Crystal, Symmetry, Case, Functional, Remark, Result
Bi2Sn3Te6, R-3m, -, r2SCAN+rVV10, -, ΔEf -0.26 eV atom⁻¹
tetragonal Mn2RhH4Br, P-4m2, -, r2SCAN+rVV10, -, mean atomic volume 14.3 Å3/atom
tetragonal Nb2Mn (102), I4/mmm, ISPIN = 1, DFT (r2SCAN), -, surface energy σ 2.72 J/m²
monoclinic IrSiO4, P21, -, DFT (r2SCAN), -, ΔEf -1.89 eV atom⁻¹
orthorhombic U2TiC2, Cmce, -, DFT (r2SCAN), -, ρ_calc 13.33 g cm⁻³; energy relative to competing phases 74 meV per atom; cohesive energy 6.64 eV atom⁻¹; Fermi-level density of states 0.88 per eV per atom
monoclinic SrNbWO6, P21/m, -, DFT (r2SCAN), -, ρ_calc 6.52 g cm⁻³; cohesive energy 6.53 eV atom⁻¹; Fermi-level density of states 0.218 per eV per atom
tetragonal SrMn2Co2Al2Sn2 (001), P4mm, -, DFT (r2SCAN), -, surface energy σ 0.75 J/m²
orthorhombic LiTaNb2N4, Pnnm, -, DFT (r2SCAN), -, shear modulus of elasticity 202 GPa; Young modulus 488 GPa
orthorhombic Mn2Fe3 (041), Cmme, -, DFT (r2SCAN), -, surface energy σ 2.03 J/m²
orthorhombic SrW5Si3, Pmma, ISPIN = 1, DFT (r2SCAN), -, ρ_calc 11.28 g cm⁻³; cohesive energy 6.36 eV atom⁻¹; Fermi-level density of states 0.28 per eV per atom
SrAl3Ge2, P4/nmm, -, DFT (r2SCAN), -, mean atomic volume 21.4 Å3/atom
monoclinic Zn2CoMnO4, Pc, -, r2SCAN+U, -, mean atomic volume 12.2 Å3/atom
tetragonal CuI2, P42/nmc, -, r2SCAN+rVV10, -, ρ_calc 5.51 g cm⁻³; cohesive energy 2.49 eV atom⁻¹; Fermi-level density of states 0.95 per eV per atom
orthorhombic ZrGaSi2, Imma, -, DFT (r2SCAN), -, mean atomic volume 17.5 Å3/atom
BaRu2O6, P-31m, (11-22) surface, DFT (r2SCAN), -, surface energy σ 0.76 J/m²
orthorhombic MnTi2O6, Pbcn, -, hybrid DFT (HSE06), the magnetic order is undecided, highest magnetic moment on any atom 2.58 Bohr magnetons; saturation magnetisation μ_0M_s 0.40 T; E(lowest non-FM order) − E(FM) 0.0 meV per magnetic atom